Calculated properties

β-N4Si3 in P63/m, No. 176, hydrogen–titanium defect pair (H(i)–Ti(Si)), total magnetic moment 0 μB for q = +1 and 1 μB for q = 0, metastable configuration at q = 0 | r2SCAN + one-dimensional multiphonon theory with HSE06 coupling (remark: from an extrapolated curve; other routes probably dominate; depends on where the coupling is taken; such values missed their lab check badly, and real capture can be far faster) | direct multiphonon capture cross-section at 300 K (electron capture at charge +1): 2.1e-22 cm²
alpha-Al2O3, hydrogen–zinc defect pair (H(i)–Zn(Al)), total magnetic moment 1 μB for q = -1 and 0 μB for q = -2 | DD-r2SCAN + one-dimensional multiphonon theory with HSE06 coupling (remark: one charge is never the lowest (negative U); the pair isn't bound at some charges; such values missed their lab check badly, and real capture can be far faster) | direct multiphonon capture cross-section at 300 K (electron capture at charge -1): 1.6e-18 cm²
rutile (O2Ti), iron incorporated on the titanium sublattice (FeTi), total magnetic moment 3 μB for q = +1 and 4 μB for q = 0 | DD-r2SCAN + one-dimensional multiphonon theory with HSE06 coupling (remark: one charge is never the lowest (negative U); the spin is unsure; depends on the cell's size; the host also self-traps holes; from an extrapolated curve; other routes probably dominate; such values missed their lab check badly, and real capture can be far faster) | direct multiphonon capture cross-section at 300 K (hole capture at charge 0): 7.4e-18 cm²
wurtzite GaN in P63mc, No. 186, beryllium–lithium defect pair (Be(i)–Li(Ga)), total magnetic moment 1 μB for q = +1 and 0 μB for q = 0 | HISS + one-dimensional multiphonon theory with HSE06 coupling (remark: it has rearranged away from the named sites; the same atoms are lower as another defect; near or past the s-wave limit, so it only shows fast capture; such values missed their lab check badly, and real capture can be far faster) | direct multiphonon capture cross-section at 300 K (hole capture at charge 0): 5.5e-14 cm²
alpha-quartz SiO2 in P3221, P on Si's site next to Sn on Si's site, net spin 1 μB at charge 0 and 0 μB at charge -1, in a metastable form at charge -1 | r2SCAN + one-dimensional multiphonon theory with HSE06 coupling (remark: such values missed their lab check badly, and real capture can be far faster) | direct multiphonon capture cross-section at 300 K (electron capture at charge 0): 4.2e-15 cm²
wurtzite AlN, iridium incorporated on the aluminum sublattice (IrAl), total magnetic moment 3 μB for q = -1 and 2 μB for q = -2 | HISS + one-dimensional multiphonon theory with HSE06 coupling (remark: the carrier changes its orbital on the way; from an extrapolated curve; such values missed their lab check badly, and real capture can be far faster) | direct multiphonon capture cross-section at 300 K (electron capture at charge -1): 7.5e-18 cm²
diamond-cubic Ge in Fd-3m, No. 227, substitutional tungsten dopant (WGe), total magnetic moment 2 μB for q = 0 and 1 μB for q = -1 | DD-r2SCAN + one-dimensional multiphonon theory with HSE06 coupling (remark: the spin is unsure; other routes probably dominate; such values missed their lab check badly, and real capture can be far faster) | direct multiphonon capture cross-section at 300 K (electron capture at charge 0): 3.9e-20 cm²
monoclinic HfO2 in P21/c, Al on Hf's site next to Al on Hf's site, net spin 1 μB at charge -1 and 0 μB at charge -2, in a metastable form at charge -1 | DD-r2SCAN + one-dimensional multiphonon theory with HSE06 coupling (remark: one charge is never the lowest (negative U); the host also self-traps holes; from an extrapolated curve; other routes probably dominate; such values missed their lab check badly, and real capture can be far faster) | direct multiphonon capture cross-section at 300 K (hole capture at charge -2): 4.5e-16 cm²
4H-SiC in P63mc, P on Si's site next to a vacancy of Si, on the hexagonal site of Si and the quasi-cubic site of Si, net spin 2 μB at charge -1 and 1 μB at charge -2 | DD-r2SCAN + one-dimensional multiphonon theory with HSE06 coupling (remark: from an extrapolated curve; such values missed their lab check badly, and real capture can be far faster) | direct multiphonon capture cross-section at 300 K (electron capture at charge -1): 1.5e-21 cm²
wurtzite ZnO in P63mc, Sn on Zn's site next to interstitial H, net spin 0 μB at charge +3 and 1 μB at charge +2, in a metastable form at charge +3 | HSE06 + one-dimensional multiphonon theory (remark: one charge is never the lowest (negative U); the pair isn't bound at some charges; one vibration describes it poorly; from an extrapolated curve; near or past the s-wave limit, so it only shows fast capture; such values missed their lab check badly, and real capture can be far faster) | direct multiphonon capture cross-section at 300 K (electron capture at charge +3): 1.3e-11 cm² | direct multiphonon capture cross-section at 150 K (electron capture at charge +3): 2.6e-11 cm² | direct multiphonon capture cross-section at 450 K (electron capture at charge +3): 8e-12 cm² | direct multiphonon capture coefficient at 300 K (electron capture at charge +3): 0.00030 cm³/s | activation energy of the capture cross-section near 300 K (electron capture at charge +3): -0.03 eV
zircon-type HfO4Si, antimony incorporated on the hafnium sublattice (SbHf), total magnetic moment 0 μB for q = +1 and 1 μB for q = 0 | r2SCAN + one-dimensional multiphonon theory with HSE06 coupling (remark: one charge is never the lowest (negative U); other routes probably dominate; such values missed their lab check badly, and real capture can be far faster) | direct multiphonon capture cross-section at 300 K (hole capture at charge 0): 5.6e-22 cm²
monoclinic Ga2O3, vacancy–zirconium defect pair (VGa–ZrGa), Ga sites with 4 O at avg. 1.84 Å and 6 O at avg. 2.00 Å, spin moment 1 μB for charge -1 and 0 μB for charge -2, metastable state at charges -1 and -2 | HISS + one-dimensional multiphonon theory with HSE06 coupling (remark: one charge is never the lowest (negative U); such values missed their lab check badly, and real capture can be far faster) | direct multiphonon capture cross-section at 300 K (electron capture at charge -1): 2.4e-20 cm²
zinc-blende InP, osmium incorporated on the indium sublattice (OsIn), total magnetic moment 0 μB for q = +1 and 1 μB for q = 0 | HISS + one-dimensional multiphonon theory with HSE06 coupling (remark: from an extrapolated curve; other routes probably dominate; such values missed their lab check badly, and real capture can be far faster) | direct multiphonon capture cross-section at 300 K (electron capture at charge +1): 1.3e-18 cm²
monoclinic GaInO4Zn in P2/m, No. 10, tin–lithium defect pair (SnIn–LiZn), ordered cation arrangement, at the In site with 6 O nearest neighbours, mean distance 2.19 Å, net magnetization 1 μB in charge state +1 and 0 μB in charge state 0, metastable structure in charge state +1 | DD-r2SCAN + one-dimensional multiphonon theory with HSE06 coupling (remark: the pair isn't bound at some charges; other routes probably dominate; such values missed their lab check badly, and real capture can be far faster) | direct multiphonon capture cross-section at 300 K (electron capture at charge +1): 7.9e-24 cm²
zinc-blende AsGa, interstitial ruthenium atom (Ru(i)), total magnetic moment 1 μB for q = +1 and 2 μB for q = 0 | HISS + one-dimensional multiphonon theory with HSE06 coupling (remark: from an extrapolated curve; other routes probably dominate; such values missed their lab check badly, and real capture can be far faster) | direct multiphonon capture cross-section at 300 K (hole capture at charge 0): 1.6e-22 cm²